Simulation summary

With PBE+D3(BJ), we obtain for a two-dimensional (2D) nanosheet of OSSn2 (-1% biaxial strain in its plane) (remark: doubtful) an electron affinity of 3.47 eV.